DFT (PBEsol) run on CuNi (P4/nmm) finished: net spin moment = 0.21 Bohr magnetons per atom
DFT-LDA run on VSe (Cmcm) finished: net spin moment = 0.00 Bohr magnetons per atom
PBE+U run on RbCdCoF6 (Imma) finished: net spin moment = 0.00 Bohr magnetons per atom
DFT (PBE) run on Fe2Co3Ag3 (Pmmm) finished: net spin moment = 1.34 Bohr magnetons per atom
DFT (PBEsol) run on La2MnAlO6 (P4/mmm), under an applied pressure of 8 GPa finished: net spin moment = 0.33 Bohr magnetons per atom
DFT (PBE) run on NbVS4 (P-6m2) finished: net spin moment = 0.15 Bohr magnetons per atom
DFT-LDA run on AgCo3 (Pmmm) finished: net spin moment = 1.28 Bohr magnetons per atom
DFT (PBE) run on Lu12Ni2In3 (I4/mmm) finished: net spin moment = 0.00 Bohr magnetons per atom
SCAN run on MoTaS3Se (P-6m2), cell parameters taken from MoReS3Se finished: net spin moment = 0.12 Bohr magnetons per atom
r2SCAN meta-GGA run on Co3Pd3In2Sn2 (Pmm2), cell parameters taken from Co3Pd3In2Bi2 finished: net spin moment = 0.45 Bohr magnetons per atom
optB88-vdW run on LiMgZnMn3O8 (R3m) finished: net spin moment = 0.57 Bohr magnetons per atom
r2SCAN meta-GGA run on Mn2CoNi (P4/mmm) finished: net spin moment = 2.27 Bohr magnetons per atom
DFT (PBEsol) run on CrCl3, two-dimensional crystal, in-plane ε_xx = ε_yy = -1.5% finished: net spin moment = 0.75 Bohr magnetons per atom
HSE06 hybrid DFT run on TiVO4 (P-421m), -3% uniaxial strain along [001] finished: net spin moment = 0.17 Bohr magnetons per atom
DFT-LDA run on Pb2CuTeO6 (I4/m) finished: net spin moment = 0.00 Bohr magnetons per atom
r2SCAN meta-GGA run on PbBiFeTiO6 (Imm2), -0.5% biaxial strain in the (100) plane finished: net spin moment = 0.50 Bohr magnetons per atom